Calculated properties

r²SCAN gives SrCoOSe (P63mc) (at 600 K) a 50% thermal conductivity accumulation frequency of 69 cm⁻¹ and a 90% thermal conductivity accumulation frequency of 138 cm⁻¹.
r²SCAN+rVV10 predicts that BaMg2Se3 (Immm) (at 600 K) has a lattice thermal conductivity along the a axis within a single 100 nm grain of 1.0 W/m-K, a b-axis lattice thermal conductivity of a single 100 nm grain of 1.3 W/m-K and a c-axis lattice thermal conductivity of a single 100 nm grain of 0.66 W/m-K.
r²SCAN predicts that CuTaO3 (C2/m) has an energy above the hull (EAH) of 42 meV atom⁻¹, a cohesive energy (E_coh) of 6.35 eV per atom, a theoretical density of 7.07 g/cm3 and a SOC-corrected formation energy of -2.272 eV per atom.
r²SCAN predicts that CaBiO3 (R3) has a clamped-ion dielectric permittivity ε(∞) of 4.71, an ε_ionic of 13.4, a refractive index of 2.17, an optical anisotropy Δn of 0.013, a reflectance in the transparent region below the gap of 0.136 and a clamped-ion polarisability of 9.78 Å³ per formula unit.
r²SCAN+U gives antifluorite Li6CoO4 (at 600 K) a lattice thermal conductivity along the a axis within a single 100 nm grain of 2.8 W/m-K, a b-axis lattice thermal conductivity of a single 100 nm grain of 2.8 W/m-K and a c-axis lattice thermal conductivity of a single 100 nm grain of 3.1 W/m-K.
r²SCAN+rVV10 predicts that CuSbS2 (Pnma) (remark: has imaginary modes) has a maximum imaginary frequency in the phonon spectrum (given as negative) of -15 cm⁻¹ and an ω_max of 341 cm⁻¹.
r²SCAN and r²SCAN+rVV10 predicts that tetragonal BaSr2CaSb2O (I4mm, #107) has a low-frequency dielectric constant of 18.
HSE06 + spin-orbit coupling gives Sr5P3F (P63/mcm) a ni(900 K) of 6.1e+15 per cm³.